First-principles data

Q: What does r2SCAN+rVV10 give for Ag2InGaTe2Se2 in C2?
A: The formation energy is -0.40 eV/atom.

Q: What does r2SCAN+rVV10 give for beryllium indium gallium selenide (BeInGaSe4) in I-4?
A: The formation energy is -0.77 eV/atom.

Task: estimate the DFT-r2SCAN result for zirconium iron silicide (ZrFeSi) in Pnma.
Answer: formation energy -0.70 eV/atom

Q: What does DFT-HSE06 give for BiSc(PO4)2 in I-4m2?
A: The formation energy is -2.45 eV/atom.

Q: What does optB86b-vdW give for niobium sulfide (Nb3S2) in I4/mmm?
A: The formation energy is -0.81 eV/atom.

Q: What does optB86b-vdW give for 2H-TaSe2?
A: The formation energy is -0.81 eV/atom.

Q: What does r2SCAN+rVV10 give for Ca3BN3 in P4/mmm?
A: The formation energy is -1.32 eV/atom.

Task: estimate the r2SCAN+rVV10 result for alpha-SnSe in Pnma.
Answer: formation energy -0.48 eV/atom
Experimentally, it has a formation enthalpy of -94.1 kJ/mol (298 K).

Task: estimate the r2SCAN+rVV10 result for CuIn2AsTe2 in I-4m2.
Answer: formation energy -0.34 eV/atom

Task: estimate the DFT-r2SCAN result for the Sr-Pt-Sn compound Sr3Pt2Sn2 in Pbcm.
Answer: formation energy -0.93 eV/atom

Task: estimate the DFT-r2SCAN result for Zn2Si3O8 in P4332.
Answer: formation energy -2.50 eV/atom

Q: What does r2SCAN+rVV10 give for Cd4SeS3 in Pmn21?
A: The formation energy is -0.77 eV/atom.

Q: What does DFT-r2SCAN give for sodium copper telluride (NaCu3Te2) in R-3m?
A: The formation energy is -0.29 eV/atom.

Q: What does DFT-r2SCAN give for HgTl5Te2 in Pbam?
A: The formation energy is -0.24 eV/atom.

Q: What does DFT-r2SCAN give for lanthanum magnesium silicide (La3Mg4Si4) in Immm?
A: The formation energy is -0.53 eV/atom.

Task: estimate the r2SCAN+rVV10 result for Nd3SbO3 in C2/m.
Answer: formation energy -3.02 eV/atom

Q: What does DFT-r2SCAN give for the Sc-Ru-Zn compound Sc2RuZn3 in R-3m?
A: The formation energy is -0.46 eV/atom.

Task: estimate the HSE06+D3 result for AsN9 in P21/c.
Answer: formation energy 0.71 eV/atom

Task: estimate the DFT-r2SCAN result for bismuth scandium selenide (BiScSe) in Pnma.
Answer: formation energy -1.12 eV/atom

Q: What does DFT-r2SCAN give for the Sc-Cu-Ga compound Sc3CuGa3 in C2/m?
A: The formation energy is -0.62 eV/atom.

Task: estimate the DFT-r2SCAN result for InNbO4 in P2/c.
Answer: formation energy -2.52 eV/atom

Q: What does HSEsol give for bismuth indium telluride (BiInTe) in Pnma?
A: The formation energy is -0.29 eV/atom.

Task: estimate the optB86b-vdW result for platinum antimonide (Pt3Sb2) in Ibam.
Answer: formation energy -0.32 eV/atom

Q: What does DFT-r2SCAN give for scandium rhodium silicide (ScRhSi2) in Pnma?
A: The formation energy is -0.95 eV/atom.

Task: estimate the DFT-r2SCAN result for hafnium tantalum nitride (Hf3TaN2) in Cmcm.
Answer: formation energy -1.24 eV/atom

Q: What does DFT-r2SCAN give for calcium cadmium sulfide (Ca4CdS5) in R3m?
A: The formation energy is -1.86 eV/atom.

Q: What does DFT-r2SCAN give for Mn2CoGe3 in Cmmm?
A: The formation energy is -0.08 eV/atom.

Q: What does B3LYP give for zinc beryllium sulfide (Zn3BeS4) in I-42m?
A: The formation energy is -1.07 eV/atom.

Q: What does r2SCAN+U give for SrAg2MnV2O8 in C2/c?
A: The formation energy is -2.12 eV/atom.

Q: What does DFT-r2SCAN give for Tm6MnGe2S14 in P3?
A: The formation energy is -1.75 eV/atom.

Q: What does DFT-r2SCAN give for barium indium osmium oxide (Ba2InOsO6) in Fm-3m?
A: The formation energy is -2.23 eV/atom.

Task: estimate the r2SCAN+rVV10 result for In5Se5Cl in P21/m.
Answer: formation energy -0.74 eV/atom